vdW-DF3-opt1 gives CaCoRuGe2 in I-4m2 a mean atomic volume of 17 Å³ per atom. r2SCAN0+SOC gives AuGaIn$_2$O$_6$ in P$\bar{1}$ (on the lattice of ScIn2AuO6) a theoretical minimum vertical band gap of 4.300 eV. HSE06+D3(BJ) gives HfSSe in P3m1 a theoretical energy band gap of 0.8 eV. HSE predicts that MnInP in P4/nmm has a theoretical energy band gap of 0.0 eV. PET-OMat-S (machine-learned potential) gives GaInAsP in P$\bar{4}$m2 (-1.5% uniaxial strain along [001]) a lowest q = 0 optical phonon frequency ν$_{opt}$ (minus sign if imaginary) of 51.38 1/cm. SevenNet-l3i5 (machine-learned potential) gives Ti2Ru3Al in P4/mmm (+1.2% biaxial strain in the (001) plane) an E$_{strain}$ of 5.023 meV per atom and an avg. in-plane stress (+ = tension) of 4.615 GPa. r²SCAN predicts that Al$_3$Ga$_2$P$_3$Sb$_2$ in R3m (remark: without LO-TO splitting) has a highest phonon wavenumber at q = 0 (without LO–TO splitting) of 440 1/cm. BLYP predicts that ZrAgAl in P-6m2 (+1.5% uniaxial strain along [0001]) has a lowest q = 0 optical phonon frequency ν$_{opt}$ (minus sign if imaginary) of 95.26 1/cm.